{"compound": "Ca15ZnO16", "space_group": "P42/nmc", "method": "r²SCAN0", "calculated VBM–CBM gap [eV]": 5.30}
{"compound": "Ca1 Ge1 O1 Se2", "space_group": "P2_12_12_1", "method": "HSE06", "calculated VBM–CBM gap [eV]": 3.38}